bare TiN(100), reaction Mo(NtBu)2(NMe2)2 → Mo(NtBu)2(NMe2)* + NMe2* (Mo(NtBu)2(NMe2)2 = bis(tert-butylimido)bis(dimethylamido)molybdenum) at a full inhibitor layer of acetic acid (bound by AcOH → C2H3O2* + ½ H2; 5.6 per nm²), less one molecule per cell,, 1.78 nm² cell, gas at 10 Pa by transition-state theory on optB88-vdW//r²SCAN+rVV10 (remark: not checked against measurements; a structure isn't fully relaxed; from a constrained structure, not a true saddle; the product can fall back, so it assumes a further step that takes 1 s; with estimated vibrations) -> lg(r_net / s⁻¹) per site, competing pathways excluded, T = 150 °C -17.8, lg(r_net / s⁻¹) per site, competing pathways excluded, T = 250 °C -17.9, lg(r_net / s⁻¹) per site, competing pathways excluded, T = 350 °C -18.1
amorphous SiO2 with one OH group to six Si (modelled as Si36O75H6), reaction Si-OH + HCl → Si-Cl + H2O of one molecule with one Si-OH bond, at one 1.61 Å bond picked for a low transition state, with the attacked Si bonded to 4 O, and the leaving O to 1 H and 1 Si at an angle of 125° to the bond, at the transition state by r²SCAN+rVV10 (remark: the glass is a bond-switching model; the highest of 2 saddles) -> net charge on the attacked Si by Bader partitioning 3.24 e, Bader charge q(O) of the leaving atom -1.45 e, QTAIM charge of the molecule's Cl atom -0.73 e, net atomic charge of the transferred H from Bader analysis 0.69 e
(111)-oriented β-PbF2 surface, reaction Pb* + F* + Si(CH3)3(OCH3)(g) → Pb(OCH3)* + SiF(CH3)3(g) at a top Pb atom (originally bonded to 7 F), A = 1.35 nm² per surface cell by r²SCAN+rVV10 (remark: not checked against measurements) -> ligand uptake energy (negative = exothermic) -0.03 eV
Sc3P (Pnma), r2SCAN structure, axes c < a < b by HSE06 + Boltzmann transport with a constant mean free path (remark: the same calculation in r2SCAN missed its lab check; the mean Hall coefficient's sign depends on the scattering that is assumed) -> low-field Hall coefficient R0 for H ∥ a at T = 295 K 5.87 ×10⁻¹⁰ m³/C, ordinary Hall effect (OHE) coefficient in a weak b-axis magnetic field at 295 K (negative for electrons) -20.1 ×10⁻¹⁰ m³/C, low-field ordinary Hall coefficient RH at 295 K for B ∥ c 20.8 ×10⁻¹⁰ m³/C, orientationally averaged weak-field ordinary Hall coefficient at 295 K 2.20 ×10⁻¹⁰ m³/C
borophosphosilicate glass with a 3:2:14 molar ratio of boron to phosphorus to silicon (model composition Si28B6P4O75), reaction P-O + H2 → P-H + H-O of one molecule with one P-O bond, one scissile bond (1.58 Å, chosen for a low TS), attacked P center bound to 4 O, leaving-group O to 1 P and 1 Si at 122° to the scissile bond by r²SCAN+rVV10 (remark: this method missed its lab check on reaction energies; the glass is a bond-switching model; includes a settling of the glass itself) -> ΔE_rxn (vs. free molecule + empty glass, negative = favourable) 0.02 eV
bixbyite yttrium(III) oxide, aluminum interstitial (Al_i), at the energy minimum of the migration path by DFT (PBEsol) (remark: not checked against measurements) -> lowest diagonal component of the elastic dipole tensor in its principal axes, for charge state +3 and a Fermi level at the valence band edge (positive if it swells the crystal) 13.3 eV, middle of the three eigenvalues of the elastic dipole P, charge state q = +3, Fermi level pinned at the VBM, P > 0 for expansion 14.6 eV, maximum principal elastic dipole, charge +3, EF − E_VBM = 0 (positive for expansion) 17.3 eV
Mo(NH3)(CO)4 adsorbed on the Mo/N-terminated (001) surface of β-Mo2N by optB88-vdW//rev-vdW-DF2 (remark: the same calculation in rev-vdW-DF2 missed its lab check) -> ΔEf (vs. Mo(s), CH4(g), H2O(g), NH3(g), H2(g)) 3.07 eV
O-vacancy defect near the interface of an amorphous Al2O3 film on amorphous SiO2, with the Fermi level at the a-Al2O3 VBM and O2 molecules as reference state, 0.5 Å into a-SiO2 from interface 1, bonds to 1 aluminum and 1 silicon by HISS (remark: one site in one model; not checked against measurements) -> ΔEf, charge state +2 0.07 eV, ΔEf, charge state +1 3.46 eV, ΔEf, charge state 0 5.59 eV